DFT results

| crystal | space group | case | theory | density of states within about 0.4 eV of the Fermi level [states/eV per atom] |
|---|---|---|---|---|
| monoclinic HfTi2SnS8 | C2/m | - | DFT-HSE06 | 0.042 |
| tetragonal LaRh2B2N | I4/mmm | Cl substitutional on N, site fraction 1/5 | DFT-r2SCAN | 0.229 |